[LAK on r²SCAN geometries] In₂O₃ in the amorphous state, O atom (bonded to 4 In at 2.12 to 2.47 Å), defect-free, melt-quenched sample 3 (remark: such values missed their lab check; a learned potential made the glass): quadrupole coupling C_Q of ¹⁷O = -2.27 MHz
[optB88-vdW//rev-vdW-DF2] adlayer of Cp on Ir(111), surface cell area 1.61 nm² (remark: not checked against measurements): mean formation energy per adsorbate (4.3 per nm², against CH4(g) and H2(g)) = 5.10 eV
[HSE06 ΔSCF on r²SCAN+rVV10 geometries] Si(100)-(2×1), with one OH and one H on each dimer, and every OH on the same side of the row: core-level Si 2p3/2 binding energy (interior line, about 6 Å deep, from the vacuum level, calibrated to one measured line) = 103.68 eV
[LAK] Cl on O's site in a stack of orthorhombic Hf0.5Zr0.5O2 between W(001) electrodes with 6.0 more O per nm², 1.5 Å from the electrode's outer plane at interface 1, at a site bonded to 1 W + 2 Zr, 7.5×10¹³ per cm² (remark: one site in one model; the defect moves or rebonds away from this site; far spins add noise; not checked against measurements): formation energy at the electrode's Fermi level (against Cl2 molecules and O2 molecules) = 3.90 eV
[ωB97M-V//ωB97X-D3(BJ)] the gas-phase dissociation Se(SH)2⁺ → Se(SH)⁺ + SH (remark: not checked against measurements; a ground state's spin is unsure): dissociation energy at 0 K = 2.64 eV
[ωB97M-V//ωB97X-D3(BJ)] gaseous Ti(MeCp)F3, name: trifluoro(methylcyclopentadienyl)titanium: Ti 3d share of the extra electron's orbital in the relaxed anion = 76 %, F 2p share of the extra electron's orbital in the relaxed anion = 10 %, C 2p share of the extra electron's orbital in the relaxed anion = 4 %, share of the extra electron's orbital in the relaxed anion that lies outside the free atoms' occupied shells = 9 %, root-mean-square radius of the extra electron's orbital in the relaxed anion = 1.2 Å
[ωB97M-V//PBE0-D3(BJ)] gas-phase reaction Rh(EtCp)(CO)2 → Rh(EtCp)(CO) + CO (remark: not checked against measurements; a ground state's spin is unsure): reaction enthalpy at 298 K = 207.2 kJ/mol
[rev-vdW-DF2] adsorbed layer of OH on Si-terminated C54-TiSi₂(111), surface cell area 1.36 nm²: work function (0.7 per nm²) = 4.51 eV, mean Bader charge per adsorbate (0.7 per nm²) = -0.82 e
[RPBE//r²SCAN+rVV10] hexagonal wurtzite ZnO(0001) surface hydroxylated with 5.6 bridge-bonded OH per nm², reaction O-H* + Hf(NEtMe)4 → O-Hf(NEtMe)3* + HNEtMe (first ligand exchange), 1.08 nm² surface cell (remark: r2SCAN+rVV10 missed its lab check on barriers; other bonds change too; the polar slab has an unscreened field): overall barrier (largest rise from any state to a later one, desorption included) = 0.55 eV
[CCSD(T)//ωB97X-D3(BJ)] gas-phase AlH₂(SH) fragmentation yielding AlH₂ and SH (remark: not checked against measurements): bond dissociation energy at 0 K = 4.13 eV
[rev-vdW-DF2] CH3O adsorbed on Rh(111) precovered with 6.0 CO per nm², 1.01 nm² cell: net Bader charge on the adsorbate = -0.30 e, work function change on adsorption = -0.52 eV, highest harmonic wavenumber of the adsorbate = 3039 cm-1
[ωB97M-V//ωB97X-D3(BJ)] gas-phase dissociative electron attachment e⁻ + n-C3F7OCF=CF2 → CF3CF2CFOCFCF2 + F⁻, parent molecule: perfluoro(propyl vinyl ether) (remark: not checked against measurements): thermochemical threshold energy at 0 K = 1.86 eV
[harmonic transition-state theory on r²SCAN+rVV10//rev-vdW-DF2] surface reaction SiHF₂_ads → SiF₂_ads + H_ads on CoSi₂(110), Co/Si termination (remark: the same calculation in rev-vdW-DF2 missed its lab check on barriers): log10 of the forward rate constant in s⁻¹ (200 °C) = 12.6, log10 of the forward rate constant in s⁻¹ (300 °C) = 12.7, log10 of the forward rate constant in s⁻¹ (400 °C) = 12.8, log10 of the backward rate constant in s⁻¹ (300 °C, per site at unit coverages) = 12.4
[HSE06 on r²SCAN geometries] amorphous In-Ga-O with In:Ga = 2:1, Ga atom (bonded to 4 O; 2.35 Å from the defect) at interstitial H (charge -1; as a hydroxyl; nearest metals Ga at 2.3 Å, In at 2.6 Å, Ga at 2.7 Å, In at 3.0 Å and Ga at 3.5 Å) (remark: such values missed their lab check; a learned potential made the glass; it may ionize in a larger cell; metals trap two of the electrons, and in HSE06 such forms are almost never as stable as charge +1; includes a lasting rearrangement of the glass; the sign means little, as η is near 1): quadrupole coupling C_Q of ⁷¹Ga = -14.7 MHz
[HSE] H interstitial defect in the vicinity of the nitrided SiO₂/4H-SiC{0001} polar-face interface, 1.2 Å into the amorphous SiO2 from interface 2, the C face, (000-1), of 4H-SiC against nitrided SiO2, bonded to 1 N at charge +1, bonded to 1 O at charge -1 (remark: one site in one model; a metastable level; the H stays a proton, with its electrons on the stack's own atoms; this method missed its lab check): vertical level above valence band of 4H-SiC (charge 0 to -1) = 2.78 eV, relaxation energy after the vertical transition (charge 0 to -1) = 0.93 eV, vertical level above valence band of 4H-SiC (charge -1 to 0) = 0.83 eV, relaxation energy after the vertical transition (charge -1 to 0) = 1.03 eV, mass-weighted displacement ΔQ between the charge states (0/-1) = 2.5 amu^½ Å
[RPBE//rev-vdW-DF2] ring-C6 adsorbed on Ru/Si-terminated CsCl-type RuSi(110), ring-C6: a ring of bare carbon atoms (remark: the same calculation in rev-vdW-DF2 missed its lab check; the surface itself rearranges): formation energy (against CH4(g) and H2(g)) = 13.75 eV
[r²SCAN on r²SCAN+rVV10 geometries] porous low-k organosilicate glass (SiCOH) with two methyl groups per three Si atoms (simulated as Si₂₇C₁₈O₄₅H₅₄), one triplet O2 molecule, min.-energy site, 1 cell, d(center–nearest atom) = 2.64 Å in pristine glass, min. contact d(O···H) = 2.70 Å (remark: not checked against measurements; the glass is a bond-switching model; the search can miss sites where the gas takes an electron or reacts): solution energy (from the free gas, negative if bound) = -0.07 eV
[r²SCAN] amorphous Ga-Zn oxide (Ga:Zn = 2:1), interstitial H (charge +1) (remark: not checked against measurements; a learned potential made the glass; without the cell's charged background, about 0.2 eV higher per unit of positive charge; with the core hole its sign may differ; some sites include a lasting rearrangement of the glass): initial-state O 1s binding-energy shift (averaged over the O other than a hydroxyl's within 4 Å of the defect, relative to the same atoms without it, mean over 6 sites) = 0.16 eV, initial-state O 1s binding-energy shift (averaged over the O other than a hydroxyl's within 4 Å of the defect, relative to the same atoms without it, lowest of 6 sites) = 0.08 eV, initial-state O 1s binding-energy shift (averaged over the O other than a hydroxyl's within 4 Å of the defect, relative to the same atoms without it, highest of 6 sites) = 0.22 eV
[r²SCAN on PBEsol geometries] ruthenium aluminide (Pm-3m), random distribution of Ru on the Al sublattice, Al-site fraction 6%, overall site fraction 2.8/100 (remark: run without spin, though such a defect may be magnetic): density of states at the Fermi level = 0.86 states/(eV atom)
[r²SCAN+SOC] Li2BaSi (Pmmn), r2SCAN structure, axes a < c < b (remark: its Fermi surface is small, so slight doping could change this greatly): ballistic conductance per area (across the (111) plane) = 0.0376 ×10¹⁵ S/m²
[ωB97M-V//ωB97X-D3(BJ)] unimolecular decomposition of TiF₂Cl₂(g) to TiF₂Cl(g) and Cl(g) (remark: not checked against measurements): bond dissociation energy at 0 K = 3.77 eV
[LAK on r²SCAN geometries] low-density non-crystalline InGaZnO₄ (mass density 4.75 g/cm³), O atom (neighbours Ga at 1.80 Å (which has 4 O), In at 2.16 Å (5 O), In at 2.25 Å (4 O); 3.26 Å from the defect) at an O vacancy (charge +1; the missing O was bonded to 1 In and 2 Zn; nearest metals In at 1.9 Å, Zn at 2.4 Å, Zn at 2.7 Å, Ga at 3.2 Å and Ga at 3.4 Å) (remark: not checked against measurements; a learned potential made the glass; this form is never the stable one in HSE06): isotropic ¹⁷O hyperfine coupling = -65.2 MHz, principal ¹⁷O hyperfine value (smallest in size) = -54.8 MHz, principal ¹⁷O hyperfine value (middle in size) = -55.4 MHz, principal ¹⁷O hyperfine value (largest in size) = -85.4 MHz
[optB88-vdW//r²SCAN+rVV10] a-Si₃N₄ with an areal density of 4.3 per nm² for NH₂ and 4.3 per nm² for NH, reaction N-H* + Si3H8 → N-SiH(SiH3)2* + H2, 1.16 nm² supercell (remark: r2SCAN+rVV10 missed its lab check on barriers; a higher saddle may lie on the way; a lower path may exist; its edge-sharing tetrahedra may be unusually reactive; one patch of a glass that a learned potential made; the slab has a lower form): activation barrier (from the adsorbed state) = 1.50 eV, transition-state energy (relative to the separated reactants) = 0.80 eV
[r²SCAN] gold (Fm-3m), Ag replacing Au at the peak of the γ-surface path for a 1/6[11-2] displacement on (111): Bader charge of Ag (on the site nearest the fault plane) = 0.30 e, distance from Ag to its nearest atom (on the site nearest the fault plane) = 2.854 Å, Bader charge of Ag (far from the fault) = 0.30 e, distance from Ag to its nearest atom (far from the fault) = 2.911 Å, relaxation volume (far from the fault) = -0.4 Å³
[optB88-vdW//r²SCAN+rVV10] clean TiN (100) facet, reaction Ru(PhEt)(Et-chd) → Ru(PhEt)* + Et-chd* (Ru(PhEt)(Et-chd) = (1-ethyl-1,4-cyclohexadiene)(ethylbenzene)ruthenium) at a full inhibitor layer of pyridine (bound by pyridine → C5H4N* + ½ H2; 4.5 per nm²), 1.78 nm² supercell (remark: not checked against measurements; a structure isn't fully relaxed; a surface atom is drawn up, over an unknown barrier; from a constrained structure, not a true saddle; its electronic state is in doubt): activation barrier (from the adsorbed state) = 6.96 eV
[r²SCAN] Σ25 (710)[001] symmetric tilt grain boundary in bcc Mo: shortest Mo-Mo distance = 2.56 Å
[CCSD(T)//ωB97X-D3(BJ)] gaseous CCl2, name: dichloromethylene (remark: not checked against measurements): vertical electron affinity = 1.16 eV, anion vertical detachment energy = 1.89 eV
[rev-vdW-DF2] CH3CCHC(CH3)O adsorbed on Al/Ir-terminated IrAl(110): net Bader charge on the adsorbate = -0.85 e, work function change on adsorption (one adsorbate per 1.02 nm²) = -0.78 eV, highest harmonic wavenumber of the adsorbate = 3036 cm-1
[scalar-relativistic Hartree-Fock] isolated neutral Li–Si atom pair, lowest electronic state found, relative to the separated-atom limit (remark: not checked against measurements): interaction energy (2 Å apart) = -0.780 eV
[transition-state theory on optB88-vdW//r²SCAN+rVV10] clean Cu(111) surface, reaction Ru(EtCp)2 → C14H17Ru* + H* (by C-H scission; Ru(EtCp)2 = bis(ethylcyclopentadienyl)ruthenium) at a full inhibitor layer of pyridine (bound by pyridine → C5H4N* + ½ H2; 4.7 per nm²), less one molecule per cell,, A = 1.48 nm², P = 10 Pa (remark: not checked against measurements; an unconfirmed saddle; with estimated vibrations): Arrhenius activation energy of the reaction from the adsorbed state (250 °C) = 2.03 eV, log10 of the rate constant of the reaction from the adsorbed state in s⁻¹ (250 °C) = -5.7, log10 of the reverse rate constant in s⁻¹ (250 °C) = 8.6, log10 of the reaction probability per collision (250 °C) = -14.2
[RPBE//rev-vdW-DF2] dissociation step *SiClCH₃ → *CH₃ + *SiCl on the (0001) facet of Ru: activation barrier from the adsorbed reactant = 0.72 eV
[r²SCAN-D4/SMD//B3LYP-D4 with no outer waters] the aqueous conversion of [Mn(NH3)(OH)(H2O)4]⁺ (octahedral, sextet) to [Mn(NH3)(OH)(H2O)2]⁺ (tetrahedral, sextet), balanced by liquid water (remark: not checked against measurements): standard Gibbs energy change at 25 °C = 11.2 kJ/mol